First-principles data

Formula, Space group, Case, Functional, Remark, Result
"amorphous multicomponent oxide with In, Ga and Zn cations in a mole ratio of 2:1:1", -, "Ga atom (neighbours O at 1.82, 1.83 and 1.90 Å; H at 1.59 Å; nearest metal Ga at 3.07 Å; 1.59 Å from the defect) at an O vacancy holding one H (charge -1; as H on metal; the missing O was bonded to 2 In and 1 Ga; nearest metals In at 1.9 Å, Ga at 2.1 Å, In at 2.3 Å, Zn at 2.7 Å and Zn at 3.2 Å)", LAK ΔSCF on r2SCAN geometries, "not checked against measurements; a learned potential made the glass; it may ionize in a larger cell; metals trap two of the electrons, and in HSE06 such forms are almost never as stable as charge +1; without the cell's charged background, about 0.2 eV higher per unit of positive charge", Ga 2p core-level shift (CLS) from the mean Ga binding energy in the pristine film -0.34 eV
wurtzite GaN, P63mc, "F on N's site next to Sn on Ga's site, charge +1, atom: F with 3 Ga at 2.01 to 2.08 Å and 2 N at 2.56 Å, part of the defect", PBEsol ΔSCF on r2SCAN geometries, "such values missed their lab check, which had only other elements", F 1s BE shift referenced to the fluorine-on-nitrogen defect with charge +2 -1.21 eV
"InGaZnO4 (amorphous, low density, 4.75 g/cm³)", -, "Ga atom (bonded to 4 O; 2.95 Å from the defect) at interstitial H (charge -1; as a hydroxyl; nearest metals Ga at 2.4 Å, Zn at 2.7 Å, In at 2.7 Å, In at 2.9 Å and Ga at 2.9 Å)", LAK on r2SCAN geometries, "such values missed their lab check; a learned potential made the glass; it may ionize in a larger cell; metals trap two of the electrons, and in HSE06 such forms are almost never as stable as charge +1", gallium-71 quadrupolar coupling C_Q 20.1 MHz
gas-phase ligand exchange between TaBr5 and AlH3 to form TaHBr4 and AlH2Br, -, -, PBE0-D3(BJ)//ωB97X-D3(BJ), not checked against measurements, enthalpy of the singlet transition state for step 2 of 2 relative to the separated reactants at 298 K -105.5 kJ mol⁻¹